Relaxed structures from a DFT study of interstitial C near the interface of Al2O3 on 4H-SiC(0001)

They can include metastable forms and reference structures, such as a clean host or a free molecule. Learned potentials proposed many of the starting structures, and made any amorphous part.

A periodic cell (Al50C76H4O81Si75, charge +1, net moment 1 μB), relaxed in r2SCAN:
286
Lattice="11.0974 0 0 -0.4268 11.0892 0 0.2194 0.2714 24.2736" pbc="T T T"
C 8.181 0.786 0.108
C 7.303 3.739 0.219
C 4.272 4.459 0.177
C 6.479 6.661 0.226
C 0.404 8.23 0.198
C 8.643 8.887 0.235
C 5.573 9.63 0.188
C 5.169 1.521 0.293
C 10.324 3.088 0.26
C 3.412 7.525 0.272
C 2.557 10.466 0.3
C 0.044 0.154 0.418
C 2.232 2.353 0.355
C 1.274 5.252 0.396
C 9.448 5.977 0.432
Si 6.478 0.269 0.792
Si 8.596 2.516 0.795
Si 5.594 3.275 0.834
Si 4.734 6.193 0.768
Si 6.871 8.397 0.809
Si 7.719 5.444 0.902
Si 1.683 7.033 0.87
Si 3.915 9.21 0.908
Si 0.88 9.864 0.941
Si 8.972 10.654 0.851
Si 3.499 1.075 0.967
Si 0.475 1.902 0.952
Si 2.647 4.076 0.995
Si 9.895 7.698 0.983
Si 10.692 4.752 1.081
C 6.455 0.306 2.721
C 8.587 2.524 2.731
C 5.588 3.275 2.748
C 4.723 6.237 2.71
C 6.887 8.443 2.728
C 3.46 1.065 2.819
C 0.49 1.836 2.821
C 2.605 4.034 2.846
C 7.719 5.475 2.792
C 1.736 6.981 2.782
C 9.864 7.713 2.844
C 3.875 9.211 2.783
C 0.893 9.933 2.806
C 9.001 10.665 2.753
C 10.703 4.754 2.906
Si 1.75 0.573 3.434
Si 9.855 1.308 3.401
Si 6.879 2.033 3.368
Si 3.903 2.796 3.436
Si 8.982 4.239 3.443
Si 6.006 5 3.391
Si 3.037 5.768 3.42
Si 8.145 7.207 3.414
Si 5.172 7.953 3.371
Si 2.179 8.696 3.428
Si 10.275 9.442 3.433
Si 7.298 10.167 3.384
Si 4.334 10.918 3.414
Si 0.904 3.535 3.49
Si 0.046 6.491 3.472
C 1.751 0.565 5.316
C 9.859 1.308 5.3
C 6.871 2.039 5.278
C 3.89 2.787 5.32
C 8.995 4.253 5.328
C 6.009 5.005 5.291
C 3.033 5.752 5.315
C 0.047 6.484 5.346
C 8.147 7.218 5.308
C 5.165 7.957 5.28
C 2.179 8.697 5.317
C 10.285 9.447 5.316
C 7.298 10.171 5.284
C 4.317 10.916 5.301
C 0.904 3.526 5.356
Si 6.448 0.315 5.92
Si 3.46 1.058 5.935
Si 0.469 1.795 5.947
Si 8.567 2.531 5.936
Si 5.601 3.28 5.927
Si 7.715 5.495 5.936
Si 4.739 6.24 5.935
Si 9.853 7.72 5.943
Si 6.867 8.451 5.928
Si 3.89 9.19 5.933
Si 0.897 9.928 5.943
Si 9 10.673 5.93
Si 2.613 4.025 5.954
Si 10.707 4.756 5.961
Si 1.754 6.975 5.959
C 6.443 0.31 7.804
C 3.461 1.056 7.813
C 0.476 1.787 7.826
C 8.568 2.53 7.823
C 5.607 3.283 7.813
C 2.614 4.016 7.835
C 10.712 4.75 7.838
C 7.729 5.498 7.818
C 4.744 6.236 7.823
C 1.756 6.963 7.84
C 9.86 7.718 7.816
C 6.867 8.45 7.816
C 3.888 9.188 7.825
C 0.904 9.916 7.823
C 9.004 10.671 7.812
Si 8.137 0.802 8.449
Si 5.172 1.555 8.434
Si 10.279 3.016 8.448
Si 2.187 2.289 8.457
Si 7.305 3.79 8.473
Si 4.324 4.51 8.458
Si 1.324 5.239 8.477
Si 9.432 6.001 8.463
Si 6.45 6.725 8.47
Si 3.461 7.465 8.472
Si 0.468 8.193 8.468
Si 8.572 8.946 8.454
Si 5.592 9.68 8.473
Si 2.605 10.425 8.461
Si 10.719 11.147 8.45
C 8.123 0.791 10.338
C 5.173 1.563 10.299
C 10.272 2.997 10.322
C 9.451 6.012 10.331
C 8.571 8.948 10.328
C 10.728 11.129 10.331
C 2.195 2.29 10.359
C 7.317 3.806 10.389
C 4.325 4.5 10.35
C 1.323 5.217 10.379
C 6.458 6.719 10.351
C 3.454 7.458 10.366
C 0.48 8.177 10.357
C 5.586 9.675 10.377
C 2.607 10.432 10.357
Si 0.475 1.773 10.918
Si 8.562 2.509 10.908
Si 5.615 3.273 10.947
Si 9.001 10.662 10.928
Si 6.412 0.317 10.987
Si 3.484 1.069 10.959
Si 2.622 4.01 10.961
Si 10.684 4.732 10.962
Si 4.761 6.231 10.968
Si 1.75 6.932 10.984
Si 9.858 7.73 10.981
Si 6.874 8.436 11.015
Si 3.881 9.181 10.976
Si 0.91 9.893 10.972
Si 7.779 5.553 11.053
H 0.502 1.733 12.393
O 10.558 4.655 12.541
H 4.73 6.202 12.459
O 6.207 0.42 12.621
O 3.615 1.15 12.625
O 8.462 2.422 12.562
O 5.591 3.178 12.615
O 2.767 4.012 12.635
O 1.829 6.884 12.643
O 9.752 7.9 12.629
O 6.908 8.312 12.61
O 3.775 9.285 12.619
O 0.905 9.702 12.614
O 9.081 10.732 12.558
O 7.974 5.733 12.674
Al 4.272 10.867 13.517
Al 3.981 2.864 13.574
Al 8.097 7.43 13.575
Al 6.904 2.289 13.713
Al 9.361 4.076 13.694
Al 2.037 8.496 13.689
Al 10.165 9.422 13.723
Al 9.576 1.035 13.777
Al 2.564 5.415 13.939
O 10.334 2.609 14.183
O 10.482 11.108 14.439
O 7.968 1.001 14.602
O 5.071 1.831 14.616
O 7.721 3.731 14.55
O 8.699 8.885 14.635
O 2.743 10.142 14.61
O 3.92 4.354 14.737
O 2.911 7.082 14.72
O 0.5 8.78 14.793
O 2.043 1.664 14.873
O 1.26 4.554 14.942
Al 1.107 11.024 14.861
Al 0.73 2.798 15.08
O 9.735 5.235 15.057
O 5.225 10.345 15.076
O 7.583 6.808 15.237
Al 7.849 5.102 15.689
Al 6.683 11.145 15.765
Al 0.13 5.517 15.937
Al 3.899 9.569 16.038
Al 8.14 8.343 16.238
Al 4.718 1.412 16.284
Al 4.426 4.4 16.423
Al 2.869 7.159 16.481
O 1.01 6.886 16.606
Al 0.404 8.614 16.637
O 0.62 10.656 16.639
O 11.022 2.376 16.682
O 6.219 4.366 16.669
O 6.391 1.369 16.844
O 4.565 7.964 16.819
O 2.36 8.88 16.859
O 7.379 9.995 16.9
O 3.574 11.072 16.999
O 9.713 8.428 17.129
O 4.056 2.799 17.183
O 8.76 4.931 17.282
O 3.243 5.534 17.262
Al 0.374 0.95 17.57
Al 6.893 2.933 17.608
O 0.286 4.738 17.58
Al 10.004 3.568 17.703
O 7.268 7.376 17.729
Al 2.043 10.482 17.794
O 8.565 2.481 17.905
Al 5.612 7.753 18.237
O 1.979 1.133 18.293
Al 1.817 5.215 18.371
Al 8.502 6.271 18.367
O 0.559 8.931 18.598
Al 3.308 2.208 18.685
Al 7.077 10.287 18.666
O 10.444 0.326 18.9
O 5.504 9.472 18.91
Al 9.897 8.711 18.966
O 6.227 3.429 19.242
O 2.289 3.614 19.189
O 10.451 2.885 19.333
O 9.798 6.962 19.326
Al 9.095 1.569 19.402
O 2.645 10.044 19.361
O 7.425 0.779 19.486
O 4.606 1.216 19.537
O 5.34 6.421 19.538
O 8.184 9.239 19.494
O 1.682 6.452 19.674
Al 4.277 10.49 19.721
O 8.065 5.348 19.794
Al 1.812 8.389 19.782
Al 6.39 5.033 19.994
Al 0.902 2.951 20.105
Al 5.878 2.161 20.474
O 3.436 8.174 20.535
Al 10.562 11.179 20.706
O 10.135 9.374 20.78
O 1.321 1.375 20.862
Al 9.401 6.16 20.909
Al 4.417 6.913 21.06
O 9.566 1.101 21.153
O 0.692 4.219 21.262
Al 8.425 9.082 21.321
Al 1.481 5.868 21.443
O 4.701 3.039 21.451
O 1.37 8.964 21.471
O 4.481 10.328 21.482
O 8.221 7.309 21.581
O 3.359 5.584 21.661
O 10.955 6.807 21.736
O 7.253 2.317 21.764
O 6.441 5.157 21.828
O 5.719 7.882 21.875
O 7.251 10.315 21.927
O 9.231 4.646 22.049
Al 3.002 9.321 22.01
Al 8.257 0.9 22.335
Al 2.157 1.277 22.43
Al -0.097 8.578 22.436
Al 7.624 3.929 22.521
Al 5.728 9.595 22.494
O 10.857 10.758 22.492
Al 3.979 4.135 22.563
Al 6.878 6.775 22.562
Al 10.829 4.249 22.773
O 2.681 2.813 23.128
O 3.522 8.077 23.131
O 9.219 8.955 23.097
O 2.636 10.89 23.061
C 0.609 0.54 23.342
O 1.204 5.296 23.265
H 5.312 1.794 23.471
H 9.731 6.306 23.618

A periodic cell (Al50C76H4O81Si75, charge -2), relaxed in r2SCAN:
286
Lattice="11.0974 0 0 -0.4268 11.0892 0 0.2194 0.2714 24.2736" pbc="T T T"
C 4.216 4.319 0.039
C 8.158 0.711 0.138
C 2.096 2.069 0.243
C 10.279 2.984 0.229
C 7.263 3.658 0.246
C 5.55 9.558 0.223
C 5.106 1.413 0.304
C 6.44 6.597 0.252
C 3.379 7.429 0.254
C 0.388 8.076 0.276
C 8.588 8.818 0.33
C 2.501 10.353 0.344
C 1.242 5.112 0.356
C 9.41 5.886 0.449
C -0.405 10.969 0.47
Si 4.677 6.074 0.702
Si 6.436 0.195 0.813
Si 8.562 2.445 0.802
Si 5.53 3.183 0.782
Si 2.562 3.823 0.792
Si 0.417 1.717 0.894
Si 7.676 5.368 0.908
Si 1.66 6.886 0.868
Si 6.82 8.317 0.853
Si 3.869 9.114 0.9
Si 8.916 10.562 0.938
Si 3.391 0.974 0.957
Si 9.861 7.598 1.01
Si 0.847 9.707 1.026
Si 10.661 4.64 1.056
C 6.42 0.225 2.743
C 8.551 2.443 2.747
C 5.542 3.188 2.726
C 2.562 3.903 2.741
C 4.68 6.13 2.682
C 3.424 0.965 2.828
C 0.42 1.702 2.804
C 7.683 5.394 2.805
C 1.713 6.87 2.788
C 6.846 8.358 2.765
C 3.842 9.117 2.789
C 8.956 10.582 2.819
C 10.671 4.655 2.893
C 9.826 7.622 2.875
C 0.874 9.813 2.88
Si 1.712 0.475 3.436
Si 9.812 1.227 3.424
Si 6.835 1.961 3.362
Si 3.853 2.703 3.4
Si 0.874 3.418 3.435
Si 8.95 4.158 3.44
Si 5.962 4.911 3.371
Si 2.996 5.633 3.367
Si 8.108 7.122 3.431
Si 5.126 7.853 3.364
Si 2.157 8.586 3.449
Si 7.25 10.085 3.414
Si 4.29 10.832 3.413
Si 0.018 6.393 3.467
Si 10.244 9.35 3.465
C 1.721 0.487 5.329
C 9.825 1.236 5.326
C 6.839 1.968 5.285
C 3.86 2.711 5.307
C 0.878 3.442 5.33
C 8.968 4.182 5.335
C 5.98 4.929 5.288
C 3.007 5.656 5.293
C 8.117 7.143 5.329
C 5.134 7.872 5.286
C 2.16 8.608 5.338
C 10.254 9.369 5.345
C 7.263 10.095 5.314
C 4.287 10.836 5.312
C 0.022 6.406 5.351
Si 6.417 0.245 5.929
Si 3.434 0.986 5.928
Si 0.444 1.722 5.943
Si 8.537 2.463 5.942
Si 5.569 3.209 5.92
Si 2.586 3.942 5.936
Si 10.688 4.676 5.949
Si 7.687 5.42 5.938
Si 4.709 6.155 5.927
Si 6.835 8.373 5.94
Si 3.868 9.11 5.939
Si 0.876 9.849 5.946
Si 8.97 10.601 5.944
Si 1.737 6.886 5.952
Si 9.829 7.641 5.951
C 6.42 0.254 7.819
C 3.441 1 7.817
C 0.454 1.733 7.83
C 8.543 2.477 7.837
C 5.583 3.227 7.817
C 2.592 3.956 7.831
C 10.694 4.692 7.838
C 7.705 5.44 7.828
C 4.721 6.175 7.831
C 1.741 6.899 7.842
C 9.84 7.658 7.829
C 6.844 8.39 7.836
C 3.871 9.128 7.836
C 0.886 9.856 7.831
C 8.98 10.613 7.827
Si 5.153 1.503 8.438
Si 10.261 2.963 8.447
Si 10.702 11.09 8.444
Si 8.118 0.747 8.456
Si 2.168 2.234 8.454
Si 7.28 3.735 8.481
Si 4.302 4.449 8.463
Si 1.31 5.18 8.474
Si 9.414 5.942 8.464
Si 6.432 6.664 8.481
Si 3.445 7.407 8.476
Si 0.455 8.129 8.466
Si 8.556 8.889 8.464
Si 5.572 9.624 8.484
Si 2.591 10.368 8.459
C 8.111 0.756 10.349
C 5.159 1.526 10.305
C 10.261 2.968 10.328
C 9.439 5.978 10.337
C 8.562 8.913 10.344
C 10.716 11.09 10.325
C 2.179 2.251 10.363
C 7.298 3.77 10.404
C 4.308 4.456 10.364
C 1.317 5.182 10.38
C 6.447 6.677 10.377
C 3.445 7.422 10.381
C 0.472 8.134 10.361
C 5.57 9.636 10.396
C 2.597 10.392 10.356
Si 0.459 1.736 10.907
Si 8.547 2.483 10.904
Si 8.993 10.636 10.936
Si 6.396 0.285 10.991
Si 3.472 1.033 10.953
Si 5.593 3.234 10.987
Si 2.604 3.973 10.978
Si 10.68 4.711 10.958
Si 4.742 6.188 10.974
Si 1.743 6.898 10.997
Si 9.852 7.703 10.991
Si 6.861 8.405 11.021
Si 3.862 9.152 10.998
Si 0.899 9.858 10.952
Si 7.775 5.52 11.072
H 0.469 1.702 12.383
O 10.586 4.697 12.543
H 4.702 6.159 12.469
O 6.208 0.394 12.62
O 3.599 1.115 12.611
O 8.472 2.424 12.558
O 5.583 3.149 12.645
O 9.774 7.915 12.645
O 6.919 8.303 12.619
O 0.898 9.683 12.595
O 9.122 10.754 12.566
O 2.714 3.995 12.651
O 8.021 5.716 12.702
O 1.849 6.878 12.661
O 3.733 9.282 12.65
Al 8.155 7.515 13.586
Al 4.299 10.932 13.565
Al 9.617 1.129 13.738
Al 6.918 2.347 13.704
Al 3.748 2.756 13.706
Al 9.367 4.2 13.705
Al 2.097 8.59 13.692
Al 10.241 9.519 13.725
Al 2.586 5.498 13.922
O 10.342 2.717 14.177
O 10.573 11.244 14.393
O 8.013 1.045 14.559
O 5.021 1.789 14.632
O 7.759 3.78 14.571
O 8.761 8.978 14.639
O 2.803 10.289 14.636
O 2.153 1.878 14.693
O 3.874 4.382 14.748
O 2.96 7.192 14.72
O 0.567 8.947 14.834
O 1.249 4.704 14.919
Al 1.167 11.177 14.915
Al 0.769 2.944 15.011
O 9.729 5.349 15.106
O 5.329 10.345 15.064
O 7.609 6.924 15.234
Al 7.824 5.217 15.665
Al 6.756 11.212 15.755
Al 0.155 5.669 15.944
Al 3.997 9.656 16.064
Al 8.182 8.439 16.255
Al 4.889 1.565 16.371
Al 4.451 4.521 16.412
O 6.241 4.545 16.538
Al 2.887 7.287 16.488
O 0.127 2.514 16.619
O 1.04 7.043 16.575
Al 0.459 8.781 16.697
O 0.721 10.896 16.694
O 6.595 1.567 16.755
O 4.597 8.051 16.867
O 2.414 9.037 16.868
O 7.403 10.07 16.931
O 3.78 11.175 17.009
O 9.749 8.569 17.118
O 4.197 2.939 17.231
O 3.251 5.655 17.242
O 8.637 4.864 17.327
Al 7.227 3.19 17.439
O 0.293 4.929 17.598
Al 10.221 3.6 17.719
O 7.283 7.449 17.748
Al 2.198 10.722 17.75
Al 0.523 1.254 17.801
O 8.824 2.484 17.876
O 2.229 1.346 18.233
Al 5.624 7.799 18.308
Al 1.86 5.339 18.418
Al 8.398 6.25 18.446
O 0.547 8.96 18.629
Al 7.111 10.34 18.704
Al 3.505 2.406 18.795
O 10.525 0.298 18.904
O 6.535 3.47 19.022
Al 9.905 8.786 18.954
O 5.547 9.538 18.989
O 10.916 2.718 19.166
O 2.437 3.803 19.191
Al 9.23 1.556 19.343
O 9.72 7.024 19.322
O 2.634 10.186 19.328
O 7.489 0.876 19.443
O 8.262 9.347 19.549
O 4.738 1.278 19.601
O 5.321 6.477 19.583
O 1.691 6.605 19.674
Al 1.829 8.531 19.799
Al 4.265 10.504 19.829
O 7.951 5.431 19.901
Al 6.237 4.933 20.12
Al 6.172 2.203 20.215
Al 1.278 3.034 20.334
O 3.503 8.384 20.499
O 1.482 1.298 20.736
Al 11.073 0.298 20.755
O 5.062 3.665 20.866
Al 9.368 6.258 20.959
O 10.173 9.65 20.996
O 9.541 1.258 21.101
O 0.478 4.404 21.101
Al 4.393 7.067 21.079
Al 1.371 6 21.446
Al 8.474 9.213 21.396
O 1.388 9.028 21.493
O 3.289 5.783 21.631
O 8.234 7.452 21.634
O 4.45 10.441 21.601
O 7.217 2.375 21.773
O 2.684 3.042 21.829
O 10.908 6.966 21.751
O 5.725 7.983 21.901
O 7.227 10.422 21.907
O 6.492 5.29 21.96
O 9.18 4.718 22.09
Al 2.967 9.434 22.108
Al 3.962 4.215 22.201
Al 8.267 0.985 22.339
Al 5.735 9.671 22.529
O 0.327 0.75 22.569
Al 2.147 1.535 22.579
Al 7.588 4 22.562
Al 6.891 6.879 22.593
Al -0.062 8.806 22.575
Al 10.774 4.223 22.722
O 3.484 8.089 23.121
O 2.477 10.915 23.138
O 1.119 5.255 23.208
O 9.172 9.103 23.183
C -0.107 10.822 23.386
H 5.253 1.658 23.48
H 9.708 6.261 23.639

A periodic cell (Al50C76H4O81Si75, charge -4), relaxed in r2SCAN:
286
Lattice="11.0974 0 0 -0.4268 11.0892 0 0.2194 0.2714 24.2736" pbc="T T T"
C 8.114 0.822 0.15
C 4.234 4.448 0.064
C 6.427 6.721 0.194
C 0.395 8.167 0.19
C 5.533 9.663 0.242
C 5.103 1.534 0.334
C 2.155 2.276 0.349
C 10.228 3.209 0.305
C 7.263 3.756 0.262
C 3.401 7.569 0.336
C 8.632 8.983 0.267
C 1.252 5.243 0.386
C 9.392 6.041 0.44
C 2.536 10.5 0.376
C 10.641 11.09 0.353
Si 4.687 6.196 0.703
Si 6.42 0.297 0.809
Si 0.401 1.973 0.807
Si 8.557 2.561 0.822
Si 5.533 3.297 0.793
Si 2.595 3.981 0.841
Si 6.835 8.448 0.793
Si 7.665 5.485 0.871
Si 1.668 7.011 0.85
Si 0.829 9.844 0.881
Si 8.918 10.749 0.916
Si 3.389 1.125 1.002
Si 9.864 7.742 0.972
Si 3.867 9.251 0.958
Si 10.643 4.817 1.079
C 5.545 3.296 2.746
C 4.689 6.242 2.693
C 6.859 8.461 2.737
C 6.417 0.328 2.755
C 0.416 1.819 2.776
C 8.548 2.543 2.763
C 2.574 4.037 2.786
C 7.681 5.503 2.787
C 1.716 6.995 2.781
C 9.835 7.737 2.849
C 3.855 9.237 2.841
C 0.867 9.932 2.8
C 8.957 10.683 2.81
C 3.433 1.082 2.869
C 10.675 4.787 2.916
Si 1.705 0.586 3.4
Si 9.821 1.329 3.403
Si 6.835 2.061 3.366
Si 3.855 2.819 3.418
Si 0.875 3.531 3.426
Si 8.951 4.265 3.426
Si 5.966 5.017 3.369
Si 3 5.758 3.376
Si 8.115 7.23 3.405
Si 5.138 7.964 3.358
Si 2.15 8.715 3.423
Si 10.252 9.465 3.425
Si 7.256 10.185 3.397
Si 4.295 10.946 3.435
Si 0.025 6.514 3.462
C 1.716 0.579 5.313
C 9.826 1.328 5.319
C 6.838 2.061 5.295
C 3.862 2.811 5.326
C 0.877 3.537 5.332
C 8.967 4.276 5.33
C 5.983 5.023 5.293
C 3.007 5.763 5.304
C 8.123 7.236 5.315
C 5.142 7.965 5.289
C 2.154 8.71 5.328
C 10.259 9.464 5.324
C 7.264 10.187 5.308
C 4.291 10.935 5.333
C 0.024 6.508 5.35
Si 6.42 0.335 5.928
Si 3.429 1.079 5.923
Si 0.443 1.811 5.93
Si 8.539 2.553 5.933
Si 5.571 3.301 5.924
Si 2.584 4.04 5.936
Si 10.688 4.771 5.936
Si 7.69 5.512 5.931
Si 4.712 6.249 5.926
Si 1.735 6.988 5.948
Si 9.831 7.738 5.936
Si 6.84 8.464 5.929
Si 3.867 9.203 5.928
Si 0.873 9.945 5.932
Si 8.973 10.691 5.926
C 6.422 0.332 7.819
C 3.436 1.076 7.817
C 0.454 1.809 7.824
C 8.543 2.554 7.833
C 5.582 3.305 7.824
C 2.589 4.036 7.837
C 10.692 4.771 7.831
C 7.705 5.518 7.827
C 4.719 6.25 7.832
C 1.736 6.979 7.843
C 9.836 7.737 7.821
C 6.844 8.467 7.828
C 3.869 9.203 7.831
C 0.883 9.935 7.823
C 8.982 10.688 7.819
Si 8.121 0.82 8.449
Si 5.151 1.576 8.434
Si 10.262 3.038 8.436
Si 10.701 11.164 8.44
Si 2.165 2.308 8.45
Si 7.281 3.809 8.482
Si 4.3 4.524 8.468
Si 1.304 5.255 8.475
Si 9.413 6.017 8.459
Si 6.429 6.742 8.473
Si 3.442 7.482 8.472
Si 0.449 8.209 8.457
Si 8.554 8.963 8.455
Si 5.572 9.698 8.475
Si 2.587 10.44 8.452
C 8.114 0.812 10.343
C 5.155 1.583 10.302
C 10.262 3.026 10.315
C 9.434 6.034 10.336
C 0.461 8.197 10.349
C 8.558 8.969 10.336
C 2.593 10.445 10.35
C 10.715 11.148 10.327
C 2.177 2.307 10.36
C 7.297 3.826 10.41
C 4.305 4.514 10.376
C 1.305 5.238 10.387
C 6.438 6.743 10.363
C 3.438 7.481 10.373
C 5.571 9.699 10.388
Si 3.468 1.08 10.942
Si 0.455 1.795 10.903
Si 8.556 2.535 10.899
Si 8.993 10.684 10.931
Si 6.397 0.345 10.982
Si 5.591 3.284 11
Si 2.597 4.024 10.98
Si 10.664 4.76 10.966
Si 4.737 6.251 10.974
Si 1.73 6.96 10.984
Si 9.845 7.757 10.984
Si 6.857 8.464 11.018
Si 3.864 9.208 10.99
Si 0.898 9.91 10.963
Si 7.758 5.583 11.062
H 0.457 1.763 12.381
H 4.706 6.229 12.466
O 6.223 0.463 12.618
O 3.586 1.125 12.598
O 8.512 2.43 12.551
O 5.592 3.15 12.65
O 10.534 4.684 12.551
O 1.801 6.931 12.637
O 9.763 7.936 12.637
O 6.914 8.366 12.616
O 3.765 9.314 12.636
O 0.907 9.71 12.602
O 9.119 10.757 12.563
O 2.692 3.998 12.653
O 7.956 5.798 12.678
Al 8.107 7.495 13.587
Al 4.305 10.951 13.584
Al 6.927 2.296 13.656
Al 3.695 2.686 13.735
Al 2.081 8.535 13.691
Al 10.207 9.471 13.748
Al 9.629 1.082 13.757
Al 9.389 4.114 13.75
Al 2.563 5.401 13.969
O 10.352 2.653 14.239
O 10.552 11.181 14.43
O 8.019 1.014 14.542
O 7.749 3.741 14.522
O 4.97 1.693 14.63
O 2.81 10.215 14.635
O 2.137 1.78 14.701
O 2.918 7.072 14.696
O 8.734 8.921 14.658
O 3.847 4.266 14.755
O 0.562 8.906 14.828
O 1.222 4.586 14.938
Al 1.157 11.055 14.938
O 5.341 10.336 15.048
Al 0.77 2.827 15.098
O 9.704 5.273 15.131
O 7.593 6.85 15.221
Al 7.773 5.139 15.67
Al 6.789 11.156 15.741
Al 0.125 5.558 15.966
Al 4.027 9.558 16.029
Al 8.146 8.346 16.297
Al 4.91 1.437 16.38
Al 4.448 4.377 16.416
O 6.218 4.407 16.509
O 1.033 6.929 16.533
Al 2.933 7.175 16.484
O 4.66 7.949 16.622
O 0.167 2.34 16.706
Al 0.441 8.647 16.697
O 0.755 10.789 16.716
O 6.62 1.487 16.758
O 2.431 8.915 16.843
O 7.437 10.022 16.901
O 3.777 11.054 17.03
O 9.742 8.482 17.123
O 4.16 2.79 17.219
O 3.231 5.49 17.186
O 8.544 4.718 17.338
Al 7.299 3.11 17.487
O 0.271 4.756 17.569
O 7.199 7.361 17.731
Al 10.248 3.417 17.824
Al 2.208 10.527 17.793
Al 0.57 1.074 17.881
O 8.863 2.322 17.995
Al 5.412 7.676 18.287
O 2.254 1.129 18.386
Al 1.864 5.098 18.368
Al 8.282 6.146 18.471
O 0.594 8.786 18.594
Al 7.096 10.277 18.664
Al 3.525 2.26 18.808
O 5.526 9.532 18.87
O 6.528 3.346 19.026
Al 9.91 8.679 18.998
O 10.21 11.182 18.978
O 3.739 7.663 19.068
O 2.43 3.606 19.195
O 10.92 2.57 19.291
O 9.644 6.92 19.294
O 2.666 9.953 19.377
O 7.558 0.77 19.529
Al 9.37 1.346 19.506
O 1.563 6.334 19.537
Al 2.054 8.158 19.451
O 8.197 9.263 19.502
O 4.793 1.191 19.593
O 5.513 6.218 19.559
Al 4.283 10.471 19.729
O 8.034 5.237 19.937
Al 6.269 2.085 20.246
Al 6.303 4.773 20.184
Al 1.316 2.918 20.476
Al 4.196 6.992 20.693
O 10.105 9.255 20.835
Al -0.224 10.943 20.883
O 1.345 1.209 20.988
O 5.184 3.471 20.977
Al 9.338 6.187 20.952
O 0.584 4.356 21.166
O 2.44 7.923 21.217
O 9.684 0.772 21.261
Al 8.368 9.158 21.339
Al 1.496 6.065 21.383
O 4.265 10.124 21.424
O 3.367 5.62 21.48
O 10.926 6.907 21.709
O 8.179 7.399 21.668
O 5.499 7.814 21.736
O 7.42 2.294 21.75
O 2.769 2.927 21.831
O 0.951 9.898 21.919
O 6.563 5.169 21.992
O 7.06 10.259 21.964
O 9.264 4.706 22.125
Al 4.019 4.136 22.194
Al 2.671 9.509 22.156
Al 8.283 0.796 22.395
Al 6.738 6.824 22.496
Al 10.943 8.574 22.462
Al 7.698 3.939 22.581
Al 5.45 9.467 22.562
Al 2.197 1.478 22.689
Al 10.874 4.266 22.758
O 9.28 9.26 23.108
O 1.195 5.348 23.229
O 2.838 11.088 23.193
O 3.675 8.528 23.306
H 5.233 1.765 23.512
C 0.57 1.06 23.566
H 9.694 6.337 23.628
